Compound; Symmetry; Method; Result
BaPt2SnSb; No. 11; r²SCAN; "Ba 5d partial density of states at the Fermi level per eV per Ba atom 0.37; Pt 5d partial density of states at the Fermi level per eV per Pt atom 0.26; Sn 5s partial density of states at the Fermi level per eV per Sn atom 0.053; Sn 5p partial density of states at the Fermi level per eV per Sn atom 0.58; Sb 5s partial density of states at the Fermi level per eV per Sb atom 0.056; Sb 5p partial density of states at the Fermi level per eV per Sb atom 0.31"
Sc4Fe3In16; No. 123; r²SCAN; "Sc 3d partial density of states at the Fermi level per eV per Sc atom 0.63; Fe 3d partial density of states at the Fermi level per eV per Fe atom 1.02; In 5s partial density of states at the Fermi level per eV per In atom 0.056; In 5p partial density of states at the Fermi level per eV per In atom 0.19"